{"formula": "α-cristobalite SiO2(101) surface with 4.9 single silanol groups per nm²", "case": "S atom (in a molecule with no bond to the surface; bonded to 2 C; accepting an H bond from O) of intact adsorbed Et2S, surface coverage 0.61 nm⁻²", "xc": "r2SCAN+rVV10", "bond length d(S-C) [Å]": 1.82, "H···A distance as acceptor A in O–H···A [Å]": 2.11, "z − z(top heavy atom of the adsorbate-free surface) [Å]": 2.1}